PBE run on ε-elemental iron(0001) surface, 3.8 Å film (remark: doubtful) finished: density of states N(E) averaged over approximately EF ± 0.2 eV = 1.907 states/eV per atom
AM05 run on As₂BaCuNi (No. 119) finished: density of states N(E) averaged over approximately EF ± 0.2 eV = 0.587 states/eV per atom
LDA run on ThCr2Si2-type BaPd2As2 (I4/mmm), (100) surface, 8.9 Å film finished: density of states N(E) averaged over approximately EF ± 0.2 eV = 0.394 states/eV per atom
LDA run on B2 AuMg(110) surface (No. 221), 20.8 Å film finished: density of states N(E) averaged over approximately EF ± 0.2 eV = 0.301 states/eV per atom
PBEsol run on CoNiSi2 (Pmc21), (010) surface, 17.3 Å film finished: density of states N(E) averaged over approximately EF ± 0.2 eV = 0.423 states/eV per atom
PBEsol run on FeCoB2 (Pmc21), (010) surface, 3.9 Å film finished: density of states N(E) averaged over approximately EF ± 0.2 eV = 0.939 states/eV per atom, spin polarisation in the vicinity of the Fermi level = -79.46 %, largest atomic spin magnetic moment = 2.295 Bohr magnetons
optB88-vdW run on Mo₄Ti₃(110) surface (No. 12), 4.2 Å film finished: density of states N(E) averaged over approximately EF ± 0.2 eV = 1.440 states/eV per atom
PBEsol run on Cu3Au-type Au₃Pd (remark: doubtful) finished: density of states N(E) averaged over approximately EF ± 0.2 eV = 0.327 states/eV per atom
PBE run on AlGa (No. 8) finished: density of states N(E) averaged over approximately EF ± 0.2 eV = 0.389 states/eV per atom
r2SCAN run on RuTi, (110)-oriented film, about 9 Å thick, with Al for the outermost Ti finished: density of states N(E) averaged over approximately EF ± 0.2 eV = 0.473 states/eV per atom
r2SCAN run on palladium(001) surface (No. 225), 9.8 Å film finished: density of states N(E) averaged over approximately EF ± 0.2 eV = 1.942 states/eV per atom
PBE run on C₂NbTa(112̄0) surface (No. 166), 4.7 Å film finished: density of states N(E) averaged over approximately EF ± 0.2 eV = 0.553 states/eV per atom
PBE+D3(BJ) run on NbSe2 (P63/mmc), sheet, 1 layer finished: density of states N(E) averaged over approximately EF ± 0.2 eV = 0.884 states/eV per atom
optB88-vdW run on N₆NbTi₅(100) surface (No. 12), 4.5 Å film (remark: doubtful) finished: density of states N(E) averaged over approximately EF ± 0.2 eV = 0.544 states/eV per atom
WC run on Ir₃Nb, (111)-oriented film, about 9 Å thick, with Rh for the outermost Ir finished: density of states N(E) averaged over approximately EF ± 0.2 eV = 0.856 states/eV per atom
PBE run on hcp terbium metal (remark: doubtful: the cells may be in different spin or electronic states, so their differences needn't come from the stated change) finished: density of states N(E) averaged over approximately EF ± 0.2 eV = 3.516 states/eV per atom, ⟨vF⟩ = 1.084 10⁵ m/s, spin polarisation in the vicinity of the Fermi level = -76.24 %, largest atomic spin magnetic moment = 6.748 Bohr magnetons; vs expt.: ordered moment 9.5 μB (hcp, for Tb, neutron diffraction)
r2SCAN run on MgTaN2 (P4/mmm), (110) surface, 6.5 Å film finished: density of states N(E) averaged over approximately EF ± 0.2 eV = 0.135 states/eV per atom
PBE run on MoSb₂W(112̄0) surface (No. 187), 5.4 Å film finished: density of states N(E) averaged over approximately EF ± 0.2 eV = 0.621 states/eV per atom
LDA run on AuCu3-type In₃Y(111) surface, 10.7 Å film (remark: doubtful) finished: density of states N(E) averaged over approximately EF ± 0.2 eV = 0.527 states/eV per atom
PBEsol run on Fe5Co (Cmmm), (010) surface, 12.0 Å film finished: density of states N(E) averaged over approximately EF ± 0.2 eV = 0.819 states/eV per atom, spin polarisation in the vicinity of the Fermi level = -2.56 %, largest atomic spin magnetic moment = 2.594 Bohr magnetons
PBEsol run on NiFe, (001) film, about 9 Å thick ({10-10} on the underlying hexagonal axes), with Mn for the outermost Fe finished: density of states N(E) averaged over approximately EF ± 0.2 eV = 1.001 states/eV per atom, spin polarisation in the vicinity of the Fermi level = -39.80 %, largest atomic spin magnetic moment = 3.291 Bohr magnetons
LDA run on Al2PbGeI2 (P3m1), sheet, 1 layer finished: density of states N(E) averaged over approximately EF ± 0.2 eV = 0.315 states/eV per atom
r2SCAN run on L21 Co₂FeSi(110) surface, 3.9 Å film finished: density of states N(E) averaged over approximately EF ± 0.2 eV = 0.746 states/eV per atom, spin polarisation in the vicinity of the Fermi level = -37.38 %, largest atomic spin magnetic moment = 3.111 Bohr magnetons
PBE run on AuPb₂Sn₂(100) surface (No. 41), 6.9 Å film finished: density of states N(E) averaged over approximately EF ± 0.2 eV = 0.538 states/eV per atom